Calculated properties

monoclinic Bi1 La1 Na2 S4 (P2/m) (+1.5% strain applied along the [100] axis) was studied in r²SCAN, where its energy relative to the unstrained cell equals 0.839 meV/atom and its uniaxial stress, positive in tension equals 0.717 GPa.
chalcopyrite CdSnP2 (+1.5% [110]/[001] shear strain) was studied in r2SCAN+D3(BJ), where its energy relative to the unstrained cell equals 0.767 meV/atom and its shear stress equals 0.652 GPa.
tetragonal Cu3 Sc3 Se8 Si1 (P-4) (-2.4% (001) biaxial strain) was studied in r²SCAN, where its energy relative to the unstrained cell equals 2.794 meV/atom and its mean in-plane stress, positive in tension equals -0.776 GPa.
tetragonal Ga2 In1 P3 (I-4m2) (-3% (001) biaxial strain) was studied in GFN1-xTB (tight binding), where its energy relative to the unstrained cell equals 14.00 meV/atom and its mean in-plane stress, positive in tension equals -3.293 GPa.
Within r2SCAN+D3(BJ), trigonal Hf1 S6 Se4 Sn4 (P3m1) (+0.75% (0001) biaxial strain) is found to have an energy relative to the unstrained cell of 1.291 meV/atom and a mean in-plane stress, positive in tension of 1.123 GPa.
W2Se3Te (P3m1) (-3% biaxial strain in the (0001) plane) was studied in r2SCAN+rVV10, where its energy relative to the unstrained cell equals 28.56 meV/atom and its mean in-plane stress, positive in tension equals -7.350 GPa.
cassiterite (SnO2) (+1.6% [110] uniaxial strain, lateral dimensions fixed) was studied in PET-OMat-S (machine-learned potential), where its energy relative to the unstrained cell equals 3.341 meV/atom and its uniaxial stress, positive in tension equals 5.157 GPa.
WC-type NbN (-2% strain applied along the [11-20] axis) was studied in PET-OMat-S (machine-learned potential), where its energy relative to the unstrained cell equals 7.198 meV/atom and its uniaxial stress, positive in tension equals -10.57 GPa.
Within PET-OMat-S (machine-learned potential), L10 AuCu (P4/mmm) (+1% uniaxial strain along [110]) is found to have an energy relative to the unstrained cell of 0.236 meV/atom and a uniaxial stress, positive in tension of 0.497 GPa.
Within rVV10, fluorite-type SrCl2 (-1.6% strain applied along the [110] axis) is found to have an energy relative to the unstrained cell of 0.702 meV/atom and a uniaxial stress, positive in tension of -0.491 GPa.
Al3B2As5 (R3m) (-1.2% biaxial strain in the (10-10) plane) was studied in MS0, where its energy relative to the unstrained cell equals 3.759 meV/atom and its mean in-plane stress, positive in tension equals -2.620 GPa.
trigonal AgC2N3 (P3121) (+2.25% [0001]/[11-20] shear strain) was studied in r²SCAN, where its energy relative to the unstrained cell equals 0.064 meV/atom and its shear stress equals 0.057 GPa.
Within PET-OMat-S (machine-learned potential), hexagonal B1 Pt2 (P63/mmc) (+2.25% [0001]/[11-20] shear strain) is found to have an energy relative to the unstrained cell of 0.313 meV/atom and a shear stress of 0.330 GPa.
Within r²SCAN, trigonal Cu2 K1 Na1 Se2 (P-3m1) (-2% (0001) biaxial strain) is found to have an energy relative to the unstrained cell of 8.955 meV/atom and a mean in-plane stress, positive in tension of -3.408 GPa.
Within r²SCAN, orthorhombic ordered In0.25Al0.75N (Amm2) (-2.4% [100] uniaxial strain, lateral dimensions fixed) is found to have an energy relative to the unstrained cell of 8.094 meV/atom and a uniaxial stress, positive in tension of -9.135 GPa.
Within LDA, monoclinic As1 Fe1 Te1 (P21/c) (-3% strain applied along the [010] axis) is found to have an energy relative to the unstrained cell of 15.95 meV/atom and a uniaxial stress, positive in tension of -10.03 GPa.
Within GFN1-xTB (tight binding), orthorhombic C1 Si7 (Pmm2) (+2.4% strain applied along the [010] axis) is found to have an energy relative to the unstrained cell of 4.823 meV/atom and a uniaxial stress, positive in tension of 3.353 GPa.
Within PET-OMAD-S (machine-learned potential), ZrRhNiCu (Pmmm) (+4.5% uniaxial strain along [001]) is found to have an energy relative to the unstrained cell of 16.17 meV/atom and a uniaxial stress, positive in tension of 8.044 GPa.
post-perovskite MgGeO3 (Cmcm) (+2% (010) biaxial strain) was studied in vdW-DF-cx, where its energy relative to the unstrained cell equals 9.249 meV/atom and its mean in-plane stress, positive in tension equals 8.090 GPa.
Within MACE-MPA-0 (machine-learned potential), cubic Ca3 Ga1 O1 (Pm-3m) (+1.6% (001) biaxial strain) is found to have an energy relative to the unstrained cell of 2.508 meV/atom and a mean in-plane stress, positive in tension of 1.118 GPa.
Within r²SCAN, monoclinic Ba1 O18 Pb2 V6 (C2) (+3% [001]/[010] shear strain) is found to have an energy relative to the unstrained cell of 0.905 meV/atom and a shear stress of 0.641 GPa.
Within SCAN+rVV10, moganite (SiO2) (C2/c) (+1% biaxial strain in the (010) plane) is found to have an energy relative to the unstrained cell of 0.418 meV/atom and a mean in-plane stress, positive in tension of 0.936 GPa.
Within PET-OMat-S (machine-learned potential), hexagonal Al1 B4 Mo1 (P6/mmm) (-1.6% strain applied along the [1-100] axis) is found to have an energy relative to the unstrained cell of 3.885 meV/atom and a uniaxial stress, positive in tension of -9.426 GPa.
hexagonal Ag1 F1 (P63/mmc) ((0001) biaxial strain, ε_∥ = +2.4%, ε_⊥ = 0) was studied in r²SCAN, where its energy relative to the unstrained cell equals 6.271 meV/atom and its mean in-plane stress, positive in tension equals 2.790 GPa.